First-principles data

α-cristobalite SiO$_2$(101) slab bearing 4.9 single silanols (≡Si-OH) per square nanometer of surface, band of the C-C stretch of CH3 bonded to C (one mode per cell) at the reacting site after the step O-SiMe3* + AlMe2(OiPr) → O-AlMe(OiPr)* + SiMe4 (earlier: SiMe3(NMe2) binds at O-H and loses NMe2 as HNMe2), simulation cell of 1.6 nm² by rev-vdW-DF2 (remark: the product may have lower forms) → mean length of the stretching bonds 1.524 Å